With HSE06@PBE, we obtain for KNaSbNbO6 in F-43m, No. 216 (-1.5% equibiaxial strain in (110)) a calculated direct gap E_g,dir of 4.412 eV. With B3PW91, we obtain for Hg2Cd2S3Se in P3m1 a calculated direct gap E_g,dir of 0.856 eV. Calculations on SnSiO4 in Pnc2, No. 30 with DFT-PBE yield a calculated direct gap E_g,dir of 2.197 eV. Calculations on In2GaAlO6 in P-6m2, No. 187 with GW (G0W0@PBE) yield a calculated direct gap E_g,dir of 3.359 eV. With r2SCAN+D3(BJ)-ATM, we obtain for WS2 in P63/mmc, No. 194 (+1.2% equibiaxial strain in (0001)) a calculated direct gap E_g,dir of 1.731 eV. Measurements on unstrained WS2 (P63/mmc) find a smallest direct gap of 1.98 eV (300 K, A exciton transition energy, exciton binding not added). With SCAN, we obtain for SrAl2HfO6 in R32, No. 155 a calculated direct gap E_g,dir of 4.157 eV. With SCAN, we obtain for a nanosheet of WSe2 a calculated direct gap E_g,dir of 1.681 eV. Calculations on InAlN2 in P3m1 with r2SCAN+D4 yield a calculated direct gap E_g,dir of 1.416 eV. Experimentally, Al0.5In0.5N (alloy, wurtzite, P63mc) has an optical gap of 2.56 eV (film, sputtered on sapphire, degenerate n-type 10^20-10^21 cm-3, Burstein-Moss shifted).